Computed values

PET-OMat-S (machine-learned potential) run on tetragonal Nb2Ru3Co3 [#115], +1% uniaxial strain parallel to [100] finished: elastic strain energy = 0.610 meV per atom, uniaxial stress σ (positive in tension) = 1.516 GPa
PBE run on cubic AgAl5S8 [#216], at 6 gigapascals finished: electron effective mass m* = 0.25 m_e